r²SCAN+rVV10 predicts that a rhombohedral BaB₂O₄(01-15) slab (R-3) has a γ_surf of 0.47 J/m².

DFT-r2SCAN gives rhombohedral Th₅N₆H₂ (R-3m) a net spin moment of 0.00 μB/atom.